First-principles data

* lanthanum iodide in Cmcm, nanosheet, 1-layer-thick film: r2SCAN+D3(BJ) average nearest-neighbor distance 3.250 angstrom, thickness excluding van der Waals radii 4.869 angstrom, unit-cell parameter a 4.416 angstrom, lattice constant b 10.12 angstrom
* PtSSe in P-3m1, nanosheet, N = 4 layers: r2SCAN+D3(BJ) average nearest-neighbor distance 2.438 angstrom, thickness excluding van der Waals radii 17.99 angstrom, average interlayer spacing 5.131 angstrom
* KAs in P2_12_12_1, (0 0 1) slab, thickness t = 17.3 Å: hybrid DFT (HSE06) average nearest-neighbor distance 2.886 angstrom, extent of the slab's atomic coordinates along the surface normal 16.37 angstrom, shortest interatomic distance d_min 2.476 angstrom
* BaPd2InAl in P4/nmm, (1 0 0) slab, thickness t = 6.8 Å: DFT (r2SCAN) average nearest-neighbor distance 2.716 angstrom, extent of the slab's atomic coordinates along the surface normal 4.771 angstrom, shortest interatomic distance d_min 2.434 angstrom